Simulation summary

1. transition state of the gas-phase protolysis Ir(C2H4)2Cp + N2H4 → Ir(NH2NH)(C2H4)2 + CpH, on the singlet potential energy surface: ωB97X-D3(BJ) Ir-C distance (breaking bond) 2.27 Å, Ir-C Mayer bond order (breaking bond) 0.91, H-N distance (breaking bond) 1.54 Å, H-N Mayer bond order (breaking bond) 0.21, Ir-N distance (forming bond) 2.05 Å, Ir-N Mayer bond order (forming bond) 0.72
2. reactant complex of the gas-phase ligand exchange Ir(C2H4)2Cp + Al(CH3)3 → Ir(C2H4)2(CH3) + Al(CH3)2Cp, total electron spin 0: ωB97X-D3(BJ) Ir-C distance (bond that the reaction breaks) 2.21 Å, Ir-C Mayer bond order (bond that the reaction breaks) 2.09, Al-C distance (bond that the reaction breaks) 1.99 Å, Al-C Mayer bond order (bond that the reaction breaks) 1.04, Ir-C distance (bond that the reaction forms) 3.78 Å, Ir-C Mayer bond order (bond that the reaction forms) 0.00
3. gaseous Ir(CO)(NH3)⁺, triplet, cation of: ammine(carbonyl)iridium: ωB97X-D3(BJ) Ir-C distance 1.910 Å, Ir-N distance 2.144 Å, C-Ir-N angle 180 degrees
4. gaseous IrMeCl⁻, singlet, rearranged, anion of: chloro(methyl)iridium: ωB97X-D3(BJ) (remark: a ground state's spin is unsure) Ir-C distance 1.825 Å, Ir-Cl distance 2.388 Å
5. product complex of the gas-phase protolysis Ir(MeCp)(chd) + CH3OH → Ir(CH3O)(chd) + MeCpH, singlet; MeCpH: 1-methylcyclopentadiene, chd: 1,3-cyclohexadiene: ωB97X-D3(BJ) Ir-C distance (bond that the reaction breaks) 2.20 Å, Ir-C Mayer bond order (bond that the reaction breaks) 1.12, H-O distance (bond that the reaction breaks) 4.60 Å, H-O Mayer bond order (bond that the reaction breaks) 0.00, Ir-O distance (bond that the reaction forms) 1.94 Å, Ir-O Mayer bond order (bond that the reaction forms) 0.79
6. gaseous Ir(CO)(PMe3)⁻, singlet, anion of: carbonyl(trimethylphosphine)iridium: ωB97X-D3(BJ) Ir-C distance (center to ligand) 1.811 Å, Ir-P distance 2.177 Å, C-Ir-P angle 127 degrees